## NO adsorbed on Ru(0001) precovered with trimethylenemethane at 2.9 per nm², 1.02 nm² cell, tmm: trimethylenemethane
RPBE//rev-vdW-DF2 results
remark: the same calculation in rev-vdW-DF2 missed its lab check on clean surfaces
adsorption energy (negative values indicate binding): -1.79 eV
adsorption energy penalty vs. the clean surface (positive = weaker binding): 0.39 eV

## EtOH adsorbed on GaN(10-10), with one OH on each top Ga and one H on each top N, molecularly adsorbed at 1.01 per nm²
ωB97M-V//r²SCAN+rVV10 results
remark: not checked against measurements
E_ads (negative for stable adsorption): -0.76 eV

## AlH2I adsorbed on the Al-terminated NiAl(100) surface
rev-vdW-DF2 results
remark: this method missed its lab check
adsorption energy (negative values indicate binding): -2.85 eV
energy of formation from Al(s), HI(g) and H2(g): -2.91 eV

## Al(CH3)2Br at Al-terminated ZrAl3(110) (D0₂₃ phase)
r²SCAN+rVV10//rev-vdW-DF2 results
remark: the same calculation in rev-vdW-DF2 missed its lab check; some starts fell apart, so it may be short-lived
adsorption energy (negative values indicate binding): -1.67 eV
formation energy relative to Al(s), HBr(g), CH4(g) and H2(g): -1.45 eV

## CH3CHO adsorbed on Pt(111)
optB88-vdW//rev-vdW-DF2 results
remark: the same calculation in rev-vdW-DF2 missed its lab check
adsorption energy (negative values indicate binding): -0.57 eV
formation energy w.r.t. CH4(g) + H2O(g) + H2(g): 1.92 eV

## SiCl4 adsorbed on Si-terminated IrSi(011) (axes b < a < c) precovered with 7.6 Si per nm², 1.57 nm² cell
rev-vdW-DF2 results
remark: this method missed its lab check on clean surfaces
adsorption energy (negative values indicate binding): -0.42 eV
adsorption energy penalty vs. the clean surface (positive = weaker binding): 0.01 eV

## SiCl4/NiSi2(111) (Si termination, CH3 precoverage 3.5 nm⁻²), in-plane cell area 1.15 nm²
RPBE//rev-vdW-DF2 results
remark: the same calculation in rev-vdW-DF2 missed its lab check on clean surfaces
adsorption energy (negative values indicate binding): 0.17 eV
adsorption energy penalty vs. the clean surface (positive = weaker binding): -0.06 eV

## PF3-precovered Rh(111) (3.0 PF3 per nm²) with adsorbed CH3CH2OH, in-plane cell area 1.01 nm²
rev-vdW-DF2 results
remark: this method missed its lab check on clean surfaces
adsorption energy (negative values indicate binding): -0.87 eV
adsorption energy penalty vs. the clean surface (positive = weaker binding): -0.12 eV

## HBr adsorbed on AlN(10-10) with one NH2 on each top Al and one H on each top N, molecularly adsorbed at 1.08 per nm²
r²SCAN+rVV10 results
remark: not checked against measurements; at best metastable, as a reacted form is lower in r2SCAN+rVV10
E_ads (negative for stable adsorption): -0.24 eV

## Si2H6/CoSi(100) (Co/Si termination, acac precoverage 2.6 × 10¹⁴ cm⁻²), 1.56 nm² cell, acac: acetylacetonate
rev-vdW-DF2 results
remark: this method missed its lab check on clean surfaces; the surface itself rearranges; the layer rearranges into a higher form than its reference, and a lower one may exist; it may split as it lands
adsorption energy (negative values indicate binding): -0.60 eV

## SiCl3CH3 on a NiSi(010) surface terminated by both Ni and Si atoms (indexed with b < a < c)
optB88-vdW//rev-vdW-DF2 results
remark: the same calculation in rev-vdW-DF2 missed its lab check
adsorption energy (negative values indicate binding): -0.53 eV
formation energy referenced to gas-phase CH4, SiH4, HCl and H2: -2.99 eV

## C2H4 adsorbed on a free monolayer of WS2, coverage 0.72 per nm², intact
r²SCAN+rVV10 results
remark: not checked against measurements
E_ads (negative for stable adsorption): -0.19 eV